Compound	Space group	Functional	Result
K₃PdIn₂O₆	C2/m, #12	HSE	calculated least direct gap 2.61 eV
Y₈NiSe₃S₄	R3̄m, #166	r²SCAN	unscreened plasma energy of free electrons 2.75 eV; least unscreened plasma energy over polarisations 2.57 eV; lowest plasmon 16.99 eV; plasmonic quality −ε1/ε2 at 633 nm 0.34; sunlight absorbed by an opaque piece 51 %; daylight through a 10 nm film 61 %
KC₆HO₄Cl₂·2H₂O	P2₁/c, #14	r2SCAN+rVV10	energy of formation -0.82 eV per atom
Na₂In₂GeS₆	Cc, #9	r2SCAN+rVV10	mean Bader basin volume (Na) 10.2 Å³; mean Bader basin volume (In) 18.2 Å³; mean Bader basin volume (Ge) 12.4 Å³; mean Bader basin volume (S) 34.1 Å³